Calculated properties

β-Ga2O3 [C2/m], Be on Ga's site next to a vacancy of O, charge 0, spin 1/2, on the Ga site with 4 O at a mean 1.84 Å and the O site with 3 Ga at a mean 1.91 Å, about Cs symmetry, nucleus: Be with 3 O at 1.56 to 1.59 Å, part of the defect, 3.9 Å from the atom with the most spin by r2SCAN on HSE06 geometries (remark: this charge is never the stable one) → isotropic hyperfine coupling constant for ⁹Be 0.09 MHz, dipolar hyperfine coupling constant T of ⁹Be (A∥ = a_iso + 2T) -0.27 MHz, ⁹Be quadrupole coupling constant 2.00 MHz, net spin within the atom's Voronoi cell 0.030 electrons